First-principles data

| formula | space group | case | theory | remark | result |
|---|---|---|---|---|---|
| Ta4Ga2N | Pbam | - | hybrid DFT (HSE06) | - | theoretical energy gap 0.00 eV |
| TaVMo6 | P4/mmm | scandium on the tantalum site (Sc_Ta), substituted fraction x = 1/4 | r²SCAN+SOC | - | density of electronic states g(E) within roughly 0.4 eV on either side of the Fermi level 0.562 states/eV per atom |
| Cr2SbTe6 | P-31m | (11-20) slab, 7.0 Å thick film | PBEsol+DMFT | not the ground state | maximum dynamically screened moment of a d shell in the paramagnetic state 2.842 Bohr magnetons; maximum instantaneous local moment of a d shell 3.237 Bohr magnetons |
| CuTeSe | P213 | P substituting for Se, 25% P | PBEsol+DMFT | - | maximum dynamically screened moment of a d shell in the paramagnetic state 0.017 Bohr magnetons; maximum instantaneous local moment of a d shell 0.409 Bohr magnetons |